Computed values

| Compound | Space group | Case | Theory | Remark | Result |
|---|---|---|---|---|---|
| rutile tin dioxide | P4$_2$/mnm, No. 136 | nitrogen substitutional on oxygen, M$_{tot}$ = 0 μ_B at q = +5, M$_{tot}$ = 1 μ_B at q = +4 | DFT (r2SCAN) | it has rearranged away from the named sites; the same atoms are lower as another defect; an unsure charge correction; one charge would lose its carrier to a band; the carrier changes its orbital on the way; from an extrapolated curve; such barriers missed their lab check, and real ones can be far lower | electron capture barrier E$_b$ (classical, CCD, initial charge state q = +5) 0.13 eV; Marcus activation energy for electron capture by the defect in charge state +5 0.19 eV; hole capture barrier from Marcus theory (initial charge state +4) 0.67 eV |
| m-zirconia | - | nitrogen substitutional on oxygen, on O bonded to 3 Zr at 2.09 Å on average, magnetization 1 μB per cell at charge +2 and 0 μB per cell at charge +1, not the lowest-energy form at charge +2 | HISS | one charge is never the lowest (negative U); such barriers missed their lab check, and real ones can be far lower | electron capture barrier E$_b$ (classical, CCD, initial charge state q = +2) 1.28 eV; Marcus activation energy for electron capture by the defect in charge state +2 1.04 eV |
| alpha-quartz silica | - | interstitial boron, spin magnetic moments of 0 and 1 μB in charge states +1 and 0, respectively, metastable in charge state +1 | DD-r²SCAN | one charge is never the lowest (negative U); from an extrapolated curve; such barriers missed their lab check, and real ones can be far lower | electron capture barrier E$_b$ (classical, CCD, initial charge state q = +1) 1.69 eV |
| HZO | Pc, No. 7 | germanium substitutional on hafnium, M$_{tot}$ = 1 μ_B at q = -1, M$_{tot}$ = 0 μ_B at q = -2 | DD-r²SCAN | one charge is never the lowest (negative U); the host also self-traps holes; such barriers missed their lab check, and real ones can be far lower | classical hole capture barrier at charge -2 from the configuration coordinate diagram 1.93 eV; hole capture barrier from Marcus theory (initial charge state -2) 1.50 eV |
| β-gallium oxide | - | gallium monovacancy complexed with interstitial hydrogen, on Ga bonded to 4 O at 1.84 Å on average, magnetization 1 μB per cell at charge +1 and 2 μB per cell at charge 0, not the lowest-energy form at charge +1 | DD-r²SCAN | may be a broken-symmetry spin state; one charge is never the lowest (negative U); the spin is unsure; the host also self-traps holes; from an extrapolated curve; such barriers missed their lab check, and real ones can be far lower | classical hole capture barrier at charge 0 from the configuration coordinate diagram 0.03 eV |
| magnesium oxide | Fm$\bar{3}$m, No. 225 | vanadium substitutional on magnesium, M$_{tot}$ = 2 μ_B at q = +1, M$_{tot}$ = 3 μ_B at q = 0 | DFT (r2SCAN) | the carrier changes its orbital on the way; from an extrapolated curve; such barriers missed their lab check, and real ones can be far lower | electron capture barrier E$_b$ (classical, CCD, initial charge state q = +1) 0.39 eV; classical hole capture barrier at charge 0 from the configuration coordinate diagram 0.60 eV |
| ZrSiO4 | I41/amd | vacancy of Si, net spin 2 μB at charge 0 and 1 μB at charge -1 | hybrid DFT (HSE06) | the same atoms are lower as another defect; from an extrapolated curve; such barriers missed their lab check, and real ones can be far lower | electron capture barrier E$_b$ (classical, CCD, initial charge state q = 0) 1.19 eV |
| anatase titanium dioxide | I4$_1$/amd, No. 141 | nickel substitutional on titanium, M$_{tot}$ = 0 μ_B at q = 0, M$_{tot}$ = 1 μ_B at q = -1 | hybrid DFT (HSE06) | the same atoms are lower as another defect; the host also self-traps holes; such barriers missed their lab check, and real ones can be far lower | classical hole capture barrier at charge -1 from the configuration coordinate diagram 0.01 eV; hole capture barrier from Marcus theory (initial charge state -1) 0.01 eV |